| crystal | symmetry | case | method | remark | isotropic ²⁹Si hyperfine coupling a [MHz] | axial ²⁹Si hyperfine coupling b (A∥ = a + 2b) [MHz] |
|---|---|---|---|---|---|---|
| α-quartz SiO2 | P3221 | Ge on Si's site next to interstitial O, charge +1, spin 1/2, about C1 symmetry, nucleus: Si with 4 O at 1.57 to 1.76 Å, 2.47 Å from the atom with the most spin | r2SCAN on HSE06 geometries | the isotropic part lacks core polarization | 11.2 | -0.94 |